First-principles data

At the DFT (r2SCAN) level, the neutral carbon self-interstitial (C_i) in Si3C (P3m1) (36-atom cell) shows a density of states within about 0.4 eV of the Fermi energy of 0.180 states/eV per atom. At the r2SCAN+D3(BJ)-ATM level, nitrogen substituting for carbon (N_C) (site 1 of 2) in Si3CGe2 (Cm) (1 in 6) shows a density of states within about 0.4 eV of the Fermi energy of 0.108 states/eV per atom. According to DFT (PBEsol), Ta2NbV3N6 (P-6) has a density of states within about 0.4 eV of the Fermi energy of 0.237 states/eV per atom and a mixing energy relative to TaVN2 and NbVN2 in the P-6 structure of -5.013 meV per atom. At the DFT (LDA) level, TiOBr (Pmmn) shows a density of states within about 0.4 eV of the Fermi energy of 0.539 states/eV per atom. According to DFT (PBEsol), a neutral tungsten-on-silicon antisite (W_Si) (site 3 of 4) in ordered W0.75Mo0.25Si2 (P2/m) (24-atom cell) has a density of states within about 0.4 eV of the Fermi energy of 0.334 states/eV per atom. According to DFT (r2SCAN), PtNi3Ge2Si2 (Amm2) has a density of states within about 0.4 eV of the Fermi energy of 0.274 states/eV per atom. At the GFN1-xTB (tight binding) level, a neutral Ge vacancy (next to 4 Ge) in Ge3C (P-4m2) (32-atom cell) shows a density of states within about 0.4 eV of the Fermi energy of 0.145 states/eV per atom. In the lab, Mn2P (P-62m) shows an ordered moment of 1.68 μB (hexagonal, for Mn, 4.2 K, Mn II site). At the DFT (LDA) level, Mn2P (dimanganese phosphide) (P-62m) shows a density of states within about 0.4 eV of the Fermi energy of 0.852 states/eV per atom, a spin polarization near the Fermi level of 28.60 % and a maximum spin magnetic moment on a single atom of 2.734 μB. According to DFT (r2SCAN), Cu substituting for Fe (4-fold site) in Fe3O4 (I41/amd) (1 in 12) has a density of states within about 0.4 eV of the Fermi energy of 0.342 states/eV per atom, a spin polarization near the Fermi level of -78.32 %, a M_tot per cell of 23 μB and a maximum spin magnetic moment on a single atom of 3.922 μB. At the BLYP level, a neutral palladium monovacancy (V_Pd) in PtPdSi (P31m) (27-atom cell) shows a density of states within about 0.4 eV of the Fermi energy of 0.223 states/eV per atom. At the r2SCAN+SOC level, titanium substituting for hafnium (Ti_Hf) (8-fold site) in Hf5GaSn3 (P63/mcm) (1 in 20) shows a density of states within about 0.4 eV of the Fermi energy of 0.525 states/eV per atom. At the DFT (r2SCAN) level, Ni2Zn2SbAs (P4mm) shows a density of states within about 0.4 eV of the Fermi energy of 0.374 states/eV per atom. At the DFT (r2SCAN) level, niobium substituting for titanium (Nb_Ti) (next to 6 C) in Zr2Ti2C3N (R3m) (12.5% Nb) shows a density of states within about 0.4 eV of the Fermi energy of 0.226 states/eV per atom. At the DFT (LDA) level, tellurium substituting for phosphorus (Te_P) in SrCuP (P63/mmc) (1 in 8) (remark: doubtful) shows a density of states within about 0.4 eV of the Fermi energy of 0.233 states/eV per atom. At the DFT (r2SCAN) level, a neutral hafnium monovacancy (V_Hf) in TiHfCN (R3m) (28-atom cell) shows a density of states within about 0.4 eV of the Fermi energy of 0.197 states/eV per atom. At the DFT (r2SCAN) level, Pd (palladium) (remark: doubtful) shows a density of states within about 0.4 eV of the Fermi energy of 1.604 states/eV per atom.